[HSE06 on r2SCAN geometries] amorphous InGaZnO4 with a low mass density of 4.75 g cm⁻³, Ga atom (bonded to 4 O at 1.78 to 1.96 Å), defect-free, quenched sample 6 (remark: such values missed their lab check; a learned potential made the glass): C_Q (e²qQ/h) of ⁷¹Ga = -29.2 MHz